compound  symmetry  theory  lowest photon energy hν with α ≥ 10 μm⁻¹ [eV]  R at 589 nm [%]  589 nm refractive index  extinction coefficient at 589 nm  193 nm refractive index  extinction coefficient at 193 nm
Mg2SiSe4  P-3m1  SOGGA  3.113  24.30  2.942  0.089  2.508  2.243